crystal & symmetry & theory & aggregate compressional wave velocity V$_{P}$ [km/s] & S-wave velocity of the polycrystalline material [km/s] & elastic Debye temperature θ$_{D}$ [K] \\
\hline
ZnCu7 & Fm-3m & GFN1-xTB (tight binding) & 3.272 & 1.315 & 182.4 \\